Computed values

When a neutral missing Te atom (site 6 of 8) in Ge₂BiSb₃Te₈ (No. 6) (28-site supercell, all Δμ = 0 relative to the elemental phases) is calculated with rev-vdW-DF2, the formation energy is 1.5 eV.
We ran PBEsol on a neutral Si-on-Ge antisite in GeSi₄C (No. 44) (30-site supercell, all Δμ = 0 relative to the elemental phases) and found that its formation energy is -0.4 eV.
When a neutral missing Si atom (site 1 of 4) in ordered Sn₀.₂Si₀.₈C (No. 156) (30-site supercell, all Δμ = 0 relative to the elemental phases) is calculated with LDA (remark: doubtful: it includes the strain energy of another functional's geometry), the formation energy is 7.8 eV.
We ran r2SCAN+rVV10 on neutral interstitial F in ZrVF₆ (No. 139) (32-site supercell, all Δμ = 0 relative to the elemental phases) and found that its formation energy is -2.9 eV.
When a neutral Tl-on-Sb antisite in TlSbPBr (No. 160) (28-site supercell, all Δμ = 0 relative to the elemental phases) is calculated with PBE (remark: doubtful: it includes the strain energy of another functional's geometry), the formation energy is 0.2 eV.
We ran PET-OMAD-S (machine-learned potential) on a neutral Al-on-Sc antisite (site 1 of 2) in ScAlN2 (C2/m) (24-atom cell, from the pure elements) and found that its formation energy is 1.4 eV.
When a neutral O vacancy in 2H-GaCuO2 (P63/mmc) (32-atom cell, from the pure elements) is calculated with PBE, the formation energy is 4.4 eV.
We ran PBE on a neutral missing P atom (next to 6 Nb) in TaNb₂P₃ (No. 187) (24-site supercell, all Δμ = 0 relative to the elemental phases) and found that its formation energy is 4.1 eV.
When a neutral missing Te atom in Ce₂S₂Te (No. 164) (30-site supercell, all Δμ = 0 relative to the elemental phases) is calculated with MACE-MPA-0+D3(BJ) (machine-learned potential), the formation energy is 3.6 eV.
We ran PET-OMat-S (machine-learned potential) on a neutral missing Zr atom in ZrSi₂ (No. 70) (supercell of 36 atoms, under silicon-rich conditions) and found that its formation energy is 2.7 eV.
We ran PBEsol on neutral interstitial K in ordered K₀.₈Na₀.₂Cl (No. 87) (30-site supercell, all Δμ = 0 relative to the elemental phases) and found that its formation energy is 1.9 eV.
We ran revPBE+D3(BJ) on a neutral F interstitial defect in 4H-SiC (supercell of 32 atoms, under carbon-rich conditions) (remark: doubtful: it includes the strain energy of another functional's geometry) and found that its formation energy is 2.3 eV.
We ran PET-OMat-S+D3(BJ) (machine-learned potential) on a neutral Sc vacancy (site 2 of 3) in YSc3InN5 (Cm) (30-atom cell, from the pure elements) and found that its formation energy is 9.4 eV.
When a neutral Mg-on-Ni antisite (3-fold site) in Mg₃Ni₂₀B₆ (No. 225) (29-site supercell, all Δμ = 0 relative to the elemental phases) is calculated with PBEsol, the formation energy is 1.0 eV.
When a neutral Pd-on-Au antisite in PdAuAg₆ (No. 123) (32-site supercell, all Δμ = 0 relative to the elemental phases) is calculated with PET-MAD-S 1.6 (machine-learned potential), the formation energy is 0.0 eV.
We ran PBE+D3 on neutral interstitial Mg in ordered Mg₀.₄Zn₀.₆O (No. 160) (30-site supercell, all Δμ = 0 relative to the elemental phases) (remark: doubtful: it includes the strain energy of another functional's geometry) and found that its formation energy is 0.5 eV.
We ran SevenNet-0 (machine-learned potential) on a neutral missing Pd atom (8-fold site) in LaPd₅ (No. 191) (supercell of 36 atoms, under lanthanum-rich conditions) and found that its formation energy is 0.4 eV.
When neutral interstitial O in ordered Ge₀.₅Si₀.₅O₂ (No. 20) (24-site supercell, all Δμ = 0 relative to the elemental phases) is calculated with MACE-MPA-0 (machine-learned potential), the formation energy is 1.7 eV.
When a neutral Bi-on-Sb antisite in a sheet of SnBiSbTe4 (28-atom cell, from the pure elements) is calculated with PBE+D3 (remark: doubtful: it includes the strain energy of another functional's geometry), the formation energy is -0.3 eV.
When a neutral N vacancy in Ge3N4 (I-43d) (28-atom cell, N-rich) is calculated with PBEsol, the formation energy is 2.6 eV.
We ran MACE-MPA-0 (machine-learned potential) on neutral interstitial O in BaSrTi₂O₆ (No. 38) (30-site supercell, all Δμ = 0 relative to the elemental phases) and found that its formation energy is 1.6 eV.
When a neutral missing Sb atom (site 5 of 5) in ordered In₀.₄Al₀.₆Sb (No. 1) (30-site supercell, all Δμ = 0 relative to the elemental phases) is calculated with LDA (remark: doubtful: it includes the strain energy of another functional's geometry), the formation energy is 3.6 eV.
We ran PBE on a neutral missing Ta atom in TaNbAsP (No. 44) (36-site supercell, all Δμ = 0 relative to the elemental phases) (remark: doubtful: it includes the strain energy of another functional's geometry) and found that its formation energy is 3.8 eV.
We ran PBEsol on neutral interstitial Na in Na₅Cd₂As₃ (No. 139) (30-site supercell, all Δμ = 0 relative to the elemental phases) and found that its formation energy is 0.4 eV.
When a neutral missing Sb atom (site 2 of 4) in ordered Sb₂Se₁.₅Te₁.₅ (No. 1) (30-site supercell, all Δμ = 0 relative to the elemental phases) is calculated with PBE+D3(BJ) (remark: doubtful), the formation energy is 1.4 eV.
When a neutral missing O atom (site 3 of 4) in MgZn₅O₆ (No. 146) (24-site supercell, all Δμ = 0 relative to the elemental phases) is calculated with r2SCAN, the formation energy is 4.8 eV.
We ran PET-OMat-S (machine-learned potential) on a neutral missing S atom (3-fold site) in WS₃ (No. 74) (supercell of 32 atoms, under sulfur-rich conditions) and found that its formation energy is 1.3 eV.
We ran PET-OMat-S+D3(BJ) (machine-learned potential) on a neutral Sn-on-Bi antisite (site 2 of 4) in a sheet of SnGeBi₄Se₄Te₄ (28-site supercell, all Δμ = 0 relative to the elemental phases) and found that its formation energy is -0.4 eV.
When a neutral O interstitial defect in wurtzite MgTe (supercell of 36 atoms, under tellurium-rich conditions) is calculated with SevenNet-0 (machine-learned potential), the formation energy is -1.0 eV.
When a neutral missing N atom (site 4 of 4) in GeSi₂N₄ (No. 11) (28-site supercell, all Δμ = 0 relative to the elemental phases) is calculated with PBE, the formation energy is 3.2 eV.
We ran PET-OMat-S+D3(BJ) (machine-learned potential) on a neutral missing Te atom (site 1 of 3) in ordered Sb₂Se₀.₅Te₂.₅ (No. 12) (30-site supercell, all Δμ = 0 relative to the elemental phases) and found that its formation energy is 1.7 eV.
We ran PBE on a neutral missing Zn atom (site 1 of 2) in Sc₃Zn₂InO₈ (No. 8) (28-site supercell, all Δμ = 0 relative to the elemental phases) (remark: doubtful: it includes the strain energy of another functional's geometry) and found that its formation energy is 6.0 eV.